With PET-OMat-S (machine-learned potential), we obtain for YScInN3 [P3m1] (+2.4% shear strain between [11-20] and [0001]) an E(ε) − E(0) of 1.781 meV/atom and a shearing stress (τ) of 1.818 GPa.

With LDA, we obtain for rubidium hexachlorotellurate [No. 225] a bulk modulus B0 of 22 GPa.

With GLLB-SC, we obtain for Ge2SSe [Pmn21] (-1.5% biaxial strain in the (010) plane) an electron effective mass of 0.31 mₑ.

Calculations on Pt2Au2CdGe [No. 187] (pressure: 1.5 GPa) with PBE yield a relative change in volume ΔV/V0 of -1.048 %.

With r2SCAN, we obtain for Ge5Si3 [No. 25] (uniaxially strained by +1.5% along [100]) an E(ε) − E(0) of 2.203 meV/atom and an axial stress under uniaxial loading (tensile positive) of 2.268 GPa.

With PBE, we obtain for LaY3O6 [R3] (+1.2% biaxial strain in the (0001) plane) an electron effective mass of 0.56 mₑ.

Calculations on α-quartz beryllium fluoride [No. 152] (under +2.25% shear between [11-20] and [0001]) with PBE yield an electron effective mass of 0.67 mₑ.

With GW (G0W0 from LDA), we obtain for titanium orthosilicate [No. 216] (initial structure: I-4) a calculated band gap of 7.3 eV.